r²SCAN+rVV10 gives the reaction HfCp2Me2 → C12H15Hf* + H* (by C-H scission; HfCp2Me2 = bis(cyclopentadienyl)dimethylhafnium) at a full inhibitor layer of pyridine (bound by pyridine → pyridine*; 2.5 per nm²) on Ru(0001) (clean surface) (in-plane cell area 1.57 nm²) (remark: the inhibitors move aside, over an unknown barrier) a reacting C-H distance at the transition state of 1.79 Å, a reacting H-Ru distance at the transition state of 1.70 Å and a reacting C-Ru distance at the transition state of 2.34 Å.